First-principles data

- In (space group P6₃/mmc), (0001) slab, film thickness 19.4 Å: PBEsol+D3(BJ) surface formation energy 0.8 J/m²; vs experiment: In (I4/mmm): mean surface energy 0.6 J/m²
- VNb₂TaO₈ (space group Cmm2), neutral v_O (site 4 of 4), 24 atoms per supercell: r²SCAN average outward relaxation of the first-neighbor shell around the defect 0.062 Å, largest displacement magnitude among host-lattice atoms 0.192 Å
- MgCdS2O8 (space group Amm2), N substituting for O (site 2 of 4), 6.25% N: HSE06@PBE theoretical E_LUMO − E_HOMO 2.973 eV, net μ_spin per cell 1 μ_B, largest local spin magnetic moment μ_spin 0.274 μ_B
- BN (space group P-6m2), neutral B vacancy (site 1 of 2), 48-atom cell, B-rich: LDA (remark: doubtful: it includes the strain energy of another functional's geometry) formation energy E_f 10.6 eV
- Ga3Al3P2As4 (space group P3m1), Mg substituting for Al (next to 1 As and 3 P), 1 in 9: PBEsol theoretical E_LUMO − E_HOMO 0.000 eV
- SiGe5N8 (space group R-3m): MACE-MPA-0 (machine-learned potential) incompressibility 206 GPa
- Li₅Mg (space group P6̄2m), (101̄0) slab, film thickness 13.7 Å: RPBE (remark: doubtful: it includes the strain energy of another functional's geometry) surface formation energy 0.6 J/m²
- Al2NP (space group R3m), neutral O interstitial, under -1.5% of biaxial strain in the (0001) plane (on the ordered crystal's own axes), 28-atom cell, from the pure elements: LDA (remark: doubtful: it includes the strain energy of another functional's geometry) formation energy E_f -2.8 eV
- SrFe₂P₄O₁₄ (space group P1̄): HSEsol (remark: not the ground state) theoretical largest gap near E_F 3.662 eV, theoretical E_LUMO − E_HOMO 3.662 eV, largest local spin magnetic moment μ_spin 4.091 μ_B
- TiSi₂, (001) surface slab, ~7 Å thick, outermost Si replaced by V: PBEsol magnetic moment per atom 0.2 μB per atom
- ordered PtPdSe₂Te₀.₅S₁.₅, two-dimensional crystal: r²SCAN ionization potential (IP) 5.6 eV
- AlWMo (space group I4mm), (100) slab, film thickness 4.8 Å: r²SCAN average nearest-neighbor distance 2.573 Å, film thickness t from the outermost nuclear positions 3.360 Å, minimum distance between any two atoms 2.385 Å
- Al2O3 (space group R3m), (11-20) surface, 9.1 Å film: PBEsol ionization potential (IP) 6.7 eV
- Co₂Pd (space group Immm), (001) slab, film thickness 4.0 Å: MEAM (force field) surface formation energy 2.0 J/m²
- Rb₂SnBrCl₅ (space group I4mm): PBEsol CBM effective mass 0.44 mₑ
- Ge2Sb4Se3Te5 (space group Cm): r²SCAN (remark: doubtful) CBM effective mass 0.24 mₑ
- CoNiGeSi (space group P21/m), (010) surface, 8.1 Å film: SevenNet-l3i5 (machine-learned potential) surface formation energy 1.4 J/m²
- ordered CuInS₀.₅Te₁.₅ (space group C2): HSE06 theoretical band gap E_g 0.8 eV
- ordered CdSe₀.₆Te₀.₄ (space group Imm2): PBE lattice constant a 4.492 Å, unit cell dimension b 22.47 Å, c lattice constant 6.329 Å, crystal density 5.479 g/cm^3, average nearest-neighbor distance 2.711 Å, minimum distance between any two atoms 2.674 Å
- ordered ScTa₀.₅Nb₀.₅O₄ (space group P2): PBE mean bond length at the Ta site for 6-fold coordination 2.017 Å, mean bond length at the Nb site for 6-fold coordination 2.021 Å
- rock-salt CaSe, As_Se, 1 of 16 replaced: r²SCAN lattice constant a 5.949 Å, mean distance between the dopant and its 6 nearest neighbours 2.984 Å, lattice volume change on a per-atom basis 0.320 %
- MoSSe (space group P3̄m1), two-dimensional crystal, number of layers: 1: PBE+D3(BJ) average nearest-neighbor distance 2.447 Å, thickness d from the bottommost to the topmost atom 3.245 Å, lattice constant a 3.215 Å
- W₂TiMoSe₈ (space group Pmm2): r²SCAN+D3(BJ) crystal density 7.610 g/cm^3, average nearest-neighbor distance 2.529 Å, lattice constant a 3.329 Å, unit cell dimension b 12.89 Å, c lattice constant 5.813 Å, mean bond length at the Mo site for 6-fold coordination 2.537 Å
- InGaO3 (space group R32), Zn substituting for In, 25% Zn: LDA net μ_spin per cell 0.996 μ_B, largest local spin magnetic moment μ_spin 0.156 μ_B